Simulation summary

Ca$_{2}$HgBr$_{6}$ (space group #12), neutral Hg interstitial (Hg$_{\mathrm{i}}$), periodic cell with 27 atoms by RS-DDH → calculated gap between filled and empty levels 2.780 eV
SrNi4O8 (space group R-3m), Ge substituting for O (site 2 of 2), 1 in 16 by DFT-HSE06 (remark: doubtful: the moment doesn't fit the electron count, so bands are partly filled on this k-mesh) → calculated gap between filled and empty levels 0.000 eV, net spin moment of the cell 5 μB, largest spin moment on one atom 1.442 μB
1T-tin(IV) selenide (space group #164), vanadium atom occupying a Sn lattice site, with 25% vanadium by HSE06+D3(BJ) (remark: doubtful: the moment doesn't fit the electron count, so bands are partly filled on this k-mesh) → calculated gap between filled and empty levels 0.000 eV, net spin moment of the cell 1.808 μB, largest spin moment on one atom 1.869 μB
NaMnSi$_{2}$O$_{6}$ clinopyroxene, neutral vacant Mn site (Va$_{\mathrm{Mn}}$), periodic cell with 40 atoms by HLE16 → calculated gap between filled and empty levels 0.098 eV
In$_{7}$N$_{2}$PAs$_{4}$ (space group #44) by DFT-HSE06 → calculated gap between filled and empty levels 0.000 eV
Y$_{3}$NiAlS$_{7}$ (space group #173), Cl atom occupying a S lattice site (Cl$_{\mathrm{S}}$) (site 3 of 3), 1 of 14 replaced by DFT-HSE06 → calculated gap between filled and empty levels 1.405 eV, net spin moment of the cell 3 μB, largest spin moment on one atom 1.453 μB
InGa$_{3}$TeSe$_{3}$ (space group #156), I atom occupying a Se lattice site (I$_{\mathrm{Se}}$) (site 2 of 3), 1 of 12 replaced by DFT (LDA) → calculated gap between filled and empty levels 0.000 eV
InAlPSb (space group #156), Pb atom occupying an Al lattice site (Pb$_{\mathrm{Al}}$), 1 of 9 replaced by DFT-PBEsol → calculated gap between filled and empty levels 0.000 eV
AgS$_{2}$ (space group #13), neutral vacant Ag site (Va$_{\mathrm{Ag}}$) (site 1 of 2), periodic cell with 24 atoms by r2SCAN+D4 → calculated gap between filled and empty levels 0.000 eV
Ga$_{4}$N$_{3}$As (space group #6) by DFT-HSE06 → calculated gap between filled and empty levels 0.133 eV
K2MgH4Cr2O10 (space group P-1), Br substituting for O (site 3 of 5), 1 in 20 by PBE0 → calculated gap between filled and empty levels 3.297 eV, net spin moment of the cell 1 μB, largest spin moment on one atom 0.803 μB
Y$_{2}$ScInN$_{4}$ (space group #25), C atom occupying a N lattice site (C$_{\mathrm{N}}$) (next to 3 In, 2 Sc and 1 Y), 1 of 16 replaced by DFT (LDA) → calculated gap between filled and empty levels 0.000 eV